{"formula": "the gas-phase abstraction Ti(N(CH3)2)2Cl2 + OH → Ti(CH3NCH2)(N(CH3)2)Cl2 + H2O", "xc": "ωB97X-D3(BJ)", "Hirshfeld charge on the Ti in the first product [e]": 0.38, "O-H distance (new bond in the second product) [Å]": 0.96, "O-H Mayer bond order (new bond in the second product)": 1.00, "Hirshfeld charge on the O in the second product [e]": -0.33}